## Pb3HfSiS7 (space group P-3)
r2SCAN+rVV10 results
net moment: 0.0 μB per atom

## CsSnBr2F (space group P2_1/c, monoclinic)
r2SCAN+rVV10 results
volume: 34 Å³ per atom

## BaAuSi (space group P213)
r2SCAN meta-GGA results
net moment: 0.0 μB per atom

## Sr2GaSn (space group Amm2, orthorhombic), wavelength: 633, thickness: 10
r2SCAN meta-GGA results
least plasma energy over polarisations: 0.96 eV
reflectance at 633 nm: 45 %
plasmonic quality −ε1/ε2 at 633 nm: 0.00
lightness L*: 72
redness a*: 0.00
yellowness b*: -2

## B3P4N3Se2 (space group P3)
r2SCAN meta-GGA results
volume: 24 Å³ per atom

## CaF2-type cobalt disilicide
r2SCAN, for the best-conducting or the mean polarisation results
remark: above a zero of ε1 at 1.92 eV that is too damped to count
energy of the lowest plasmon for the best-conducting or the mean polarisation: 21.20 eV

## Cu2MgGeTe4 (space group Pmn21)
HSE06 hybrid DFT results
computed least direct gap: 1.10 eV

## BaTh2P3 (space group P-3m1)
r2SCAN+rVV10 results
volume: 28 Å³ per atom